crystal, space group, case, theory, ionization energy [eV]
Ba2MnTeO6, #225, "(100) surface plane, outermost layer half a plane of Ba, subsurface O, from the bulk band edges", r2SCAN+U, 3.06
Sc2(SeO3)(SeO4)(TeO3), #14, "(001) surface plane, outermost layer O, subsurface O, Se and Te, from the bulk band edges", HSE06, 8.51
Ruddlesden–Popper KLaTiO4, -, "(001) surface plane, outermost layer K, subsurface O, from the bulk band edges", HSE06, 4.71
Sr3Sc2O5Te, #123, "(001) surface plane, outermost layer half a plane of Te, subsurface Sr, from the bulk band edges", HSE06, 6.21
chalcopyrite BeGeP2, -, "(101) surface plane, outermost layer half a plane of P, subsurface Be, from the bulk band edges", HSE06, 5.29
Ba3Sc4O9, R-3m, "(01-12) surface, ending in half a plane of BaO over O, from the bulk band edges", r2SCAN, 4.37
Ca2Cu3O5, #65, "(100) surface plane, outermost layer Ca2Cu3O5, subsurface Ca2Cu3O5, from the bulk band edges", r2SCAN, 4.71
HgCdSe2, #8, "(30-1) surface plane, outermost layer half a plane of HgCdSe2, subsurface HgCdSe2, from the bulk band edges", r2SCAN+rVV10, 5.85
C16H26Cu2N4O12, #2, "(010) surface plane, outermost layer H (out of H2O), subsurface 2 H (out of 6 H), C, H (out of H2O), H, C, H (out of HO), C and CO2, from the bulk band edges", HSE06, 6.31
Cu2SiS3, #36, "(100) surface plane, outermost layer CuS, subsurface SiS, from the bulk band edges", HSE06, 5.71
NbVO4, #12, "(010) surface plane, outermost layer half a plane of NbVO4, subsurface NbVO4, from the bulk band edges", r2SCAN+U, 5.01
AlGeP, #156, "(10-11) surface plane, outermost layer Al, subsurface P, from the bulk band edges", r2SCAN, 5.54